BiIn, (100)-oriented slab, approximately 12 Å thick, with P on the outermost Bi sites | GGA-PBEsol | average nearest-neighbor distance ⟨d$_{NN}$⟩ 2.800 Å | thickness between the outermost atoms 9.241 Å | substituent–host NN distance in the slab 2.603 Å
VO$_{2}$, (100)-oriented slab, approximately 9 Å thick, with S on the outermost O sites | GGA-PBE | average nearest-neighbor distance ⟨d$_{NN}$⟩ 1.923 Å | thickness between the outermost atoms 9.992 Å | substituent–host NN distance in the slab 2.268 Å
Zn$_{3}$MgO$_{4}$(010) slab (Amm2), 7.9 Å thick film | GGA-PBE | average nearest-neighbor distance ⟨d$_{NN}$⟩ 1.908 Å | film thickness t from the outermost nuclear positions 6.960 Å | shortest interatomic distance d$_{min}$ 1.859 Å
BiLaS$_{3}$(11$\bar{2}$0) slab (P3m1), 4.6 Å thick film | GGA-PBE | average nearest-neighbor distance ⟨d$_{NN}$⟩ 2.686 Å | film thickness t from the outermost nuclear positions 3.168 Å | shortest interatomic distance d$_{min}$ 2.591 Å
GaS (R3m), 2D form, 2-layer-thick film | PBE+D3(BJ) | average nearest-neighbor distance ⟨d$_{NN}$⟩ 2.342 Å | thickness between the outermost atoms 12.34 Å | mean spacing of neighbouring layers 7.698 Å
ZnCd$_{2}$S$_{2}$Se(11$\bar{2}$0) slab (P3m1), 4.1 Å thick film | GGA-PBE | average nearest-neighbor distance ⟨d$_{NN}$⟩ 2.404 Å | film thickness t from the outermost nuclear positions 2.466 Å | shortest interatomic distance d$_{min}$ 2.287 Å
GaAlP2 (P3m1), (11-20) surface, 7.7 Å film | GGA-PBEsol | average nearest-neighbor distance ⟨d$_{NN}$⟩ 2.321 Å | film thickness t from the outermost nuclear positions 6.177 Å | shortest interatomic distance d$_{min}$ 2.294 Å
SnPbSSe(11$\bar{2}$0) slab (R3m), 8.5 Å thick film | GGA-PBE | average nearest-neighbor distance ⟨d$_{NN}$⟩ 2.717 Å | film thickness t from the outermost nuclear positions 6.651 Å | shortest interatomic distance d$_{min}$ 2.638 Å
CdSb(001) slab (Pbca), 8.7 Å thick film | GGA-PBE | average nearest-neighbor distance ⟨d$_{NN}$⟩ 2.833 Å | film thickness t from the outermost nuclear positions 6.488 Å | shortest interatomic distance d$_{min}$ 2.804 Å
Zn$_{2}$Mg$_{3}$O$_{5}$(100) slab (C2/m), 4.4 Å thick film | GGA-PBE | average nearest-neighbor distance ⟨d$_{NN}$⟩ 1.909 Å | film thickness t from the outermost nuclear positions 3.021 Å | shortest interatomic distance d$_{min}$ 1.881 Å
C54 TiSi2 (Fddd), (001) surface, 6.4 Å film | GGA-PBEsol | average nearest-neighbor distance ⟨d$_{NN}$⟩ 2.529 Å | film thickness t from the outermost nuclear positions 4.301 Å | shortest interatomic distance d$_{min}$ 2.511 Å
WSiC$_{2}$(11$\bar{2}$0) slab (R3m), 6.2 Å thick film | GGA-PBE | average nearest-neighbor distance ⟨d$_{NN}$⟩ 1.884 Å | film thickness t from the outermost nuclear positions 4.900 Å | shortest interatomic distance d$_{min}$ 1.805 Å
PbMgO$_{2}$(100) slab (P4/nmm), 4.0 Å thick film | GGA-PBEsol | average nearest-neighbor distance ⟨d$_{NN}$⟩ 2.090 Å | film thickness t from the outermost nuclear positions 2.353 Å | shortest interatomic distance d$_{min}$ 1.985 Å
Ga$_{4}$Ni$_{3}$(001) slab (C2/m), 13.7 Å thick film | GGA-PBEsol | average nearest-neighbor distance ⟨d$_{NN}$⟩ 2.381 Å | film thickness t from the outermost nuclear positions 12.03 Å | shortest interatomic distance d$_{min}$ 2.342 Å
Ta2N (P-3m1), (10-10) surface, 8.1 Å film | GGA-PBE | average nearest-neighbor distance ⟨d$_{NN}$⟩ 2.120 Å | film thickness t from the outermost nuclear positions 6.675 Å | shortest interatomic distance d$_{min}$ 2.063 Å
Cu2Sb-type Fe$_{2}$As(100) slab, 5.5 Å thick film | GGA-PBE | average nearest-neighbor distance ⟨d$_{NN}$⟩ 2.442 Å | film thickness t from the outermost nuclear positions 3.974 Å | shortest interatomic distance d$_{min}$ 2.439 Å
rock salt ZrN(001) slab, 6.9 Å thick film | GGA-PBE | average nearest-neighbor distance ⟨d$_{NN}$⟩ 2.234 Å | film thickness t from the outermost nuclear positions 4.746 Å | shortest interatomic distance d$_{min}$ 2.162 Å
cubic ZnSe(110) slab, 12.0 Å thick film | r²SCAN | average nearest-neighbor distance ⟨d$_{NN}$⟩ 2.414 Å | film thickness t from the outermost nuclear positions 10.37 Å | shortest interatomic distance d$_{min}$ 2.384 Å
NiCoB$_{2}$(010) slab (Amm2), 7.3 Å thick film | GGA-PBE | average nearest-neighbor distance ⟨d$_{NN}$⟩ 1.923 Å | film thickness t from the outermost nuclear positions 5.792 Å | shortest interatomic distance d$_{min}$ 1.734 Å
Mg4ZnO5 (Immm), (010) surface, 8.4 Å film | GGA-PBEsol | average nearest-neighbor distance ⟨d$_{NN}$⟩ 2.096 Å | film thickness t from the outermost nuclear positions 6.462 Å | shortest interatomic distance d$_{min}$ 2.075 Å
AlScIn$_{2}$As$_{4}$(11$\bar{2}$0) slab (P3m1), 8.4 Å thick film | GGA-PBEsol | average nearest-neighbor distance ⟨d$_{NN}$⟩ 2.538 Å | film thickness t from the outermost nuclear positions 6.974 Å | shortest interatomic distance d$_{min}$ 2.410 Å
Ni$_{2}$AsBi(11$\bar{2}$0) slab (P$\bar{6}$m2), 5.7 Å thick film | GGA-PBEsol | average nearest-neighbor distance ⟨d$_{NN}$⟩ 2.419 Å | film thickness t from the outermost nuclear positions 4.267 Å | shortest interatomic distance d$_{min}$ 2.331 Å
AlCuSe$_{2}$ (Amm2), 2D form, 2-layer-thick film | rev-vdW-DF2 | average nearest-neighbor distance ⟨d$_{NN}$⟩ 2.502 Å | thickness between the outermost atoms 9.682 Å | mean spacing of neighbouring layers 6.496 Å
Ta$_{6}$C$_{5}$Si(100) slab (C2/m), 9.7 Å thick film | GGA-PBE | average nearest-neighbor distance ⟨d$_{NN}$⟩ 2.171 Å | film thickness t from the outermost nuclear positions 7.933 Å | shortest interatomic distance d$_{min}$ 2.090 Å
Mo$_{2}$W$_{2}$Ta(100) slab (C2/m), 6.5 Å thick film | r²SCAN | average nearest-neighbor distance ⟨d$_{NN}$⟩ 2.640 Å | film thickness t from the outermost nuclear positions 4.917 Å | shortest interatomic distance d$_{min}$ 2.629 Å
WTa(100) slab (Cmmm), 8.1 Å thick film | GGA-PBE | average nearest-neighbor distance ⟨d$_{NN}$⟩ 2.691 Å | film thickness t from the outermost nuclear positions 6.309 Å | shortest interatomic distance d$_{min}$ 2.630 Å
Be$_{2}$CaGe$_{2}$(100) slab (P4/nmm), 4.0 Å thick film | GGA-PBE | average nearest-neighbor distance ⟨d$_{NN}$⟩ 2.410 Å | film thickness t from the outermost nuclear positions 2.381 Å | shortest interatomic distance d$_{min}$ 2.240 Å
4H-CdI$_{2}$ (P6$_{3}$mc), 2D form, 1 ML | PBE+D3(BJ) | average nearest-neighbor distance ⟨d$_{NN}$⟩ 3.002 Å | thickness between the outermost atoms 3.475 Å | lattice constant a 4.241 Å
cubic BaCl$_{2}$(111) slab (Fm$\bar{3}$m), 12.8 Å thick film | GGA-PBE | average nearest-neighbor distance ⟨d$_{NN}$⟩ 3.183 Å | film thickness t from the outermost nuclear positions 10.71 Å | shortest interatomic distance d$_{min}$ 3.169 Å
Sb4Se3S3 (P2/m), sheet, 1 layer | PBE+D3(BJ) | average nearest-neighbor distance ⟨d$_{NN}$⟩ 2.738 Å | thickness between the outermost atoms 6.816 Å | lattice constant a 3.938 Å | b lattice parameter 6.820 Å
CrLi$_{2}$O$_{3}$(001) slab (C2/c), 9.3 Å thick film | GGA-PBE | average nearest-neighbor distance ⟨d$_{NN}$⟩ 1.815 Å | film thickness t from the outermost nuclear positions 8.792 Å | shortest interatomic distance d$_{min}$ 1.693 Å
Al$_{3}$N$_{2}$P(100) slab (Imm2), 6.7 Å thick film | GGA-PBE | average nearest-neighbor distance ⟨d$_{NN}$⟩ 1.923 Å | film thickness t from the outermost nuclear positions 6.239 Å | shortest interatomic distance d$_{min}$ 1.809 Å